First-principles data

* near-interface Mo vacancy in the amorphous SiO$_{2}$/monolayer MoS$_{2}$ stack, 3.1 Å into the monolayer MoS2 from interface 2, at a site bonded to 6 S: HSE06+D3(BJ) (remark: one site in one model; includes a wider rearrangement of the stack; the carrier is trapped on other atoms nearby; not converged with the cell's size; this method missed its lab check; includes rebonding) vertical level above valence band of monolayer MoS2 (charge 0 to -1) 1.38 eV, relaxation energy after the vertical transition (charge 0 to -1) 0.56 eV, vertical level above valence band of monolayer MoS2 (charge -1 to 0) 0.38 eV, relaxation energy after the vertical transition (charge -1 to 0) 0.44 eV, mass-weighted displacement ΔQ between the charge states (0/-1) 10.7 amu^½ Å
* an S vacancy near the interface of amorphous Al2O3 on monolayer MoS2, 1.5 Å into the monolayer MoS2 from interface 1, at a site bonded to 3 Mo: HSE06+D3(BJ) (remark: one site in one model; a broken-symmetry spin state; this method missed its lab check; includes rebonding) vertical level above valence band of monolayer MoS2 (charge 0 to -1) 1.71 eV, relaxation energy after the vertical transition (charge 0 to -1) 0.31 eV, vertical level above valence band of monolayer MoS2 (charge -1 to 0) 1.13 eV, relaxation energy after the vertical transition (charge -1 to 0) 0.27 eV, mass-weighted displacement ΔQ between the charge states (0/-1) 5.0 amu^½ Å